Simulation summary

| Crystal | Space group | Case | Theory | Remark | Result |
|---|---|---|---|---|---|
| NiCuSn2 intermetallic | P-3m1, #164 | Pb_Sn, 1 of 18 replaced | r2SCAN | - | substitutional energy 0.50 eV |
| stannite-type SnZnCu2S4 | - | Ru_Zn, 1 of 5 replaced | r2SCAN | - | substitutional energy 2.79 eV |
| CoGa2 intermetallic | I4/mmm, #139 | (100) surface plane, 4.0 Å thick film | r²SCAN+rVV10 | doubtful | DOS near EF (about ±0.2 eV) 0.710 states/eV per atom |
| palladium chloride PdCl2 | - | neutral Vac_Pd in a sheet, 36-atom simulation cell | PBEsol | - | E_vac − E_VBM 6.33 eV |